DFT results

Compound, Symmetry, Theory, Computed energy difference ΔE (absorption onset minus band gap) [eV], Threshold energy for direct absorption of 10 per micrometer [eV], Direct absorption coefficient at 589 nm [per μm], Theoretical maximum power conversion efficiency of a 0.5 μm thick solar cell from direct absorption [%]
HgCdGeSe₄, No. 82, r2SCAN+rVV10 shifted to the HSE06 gap, 0.05, 2.69, 4.8, 28.3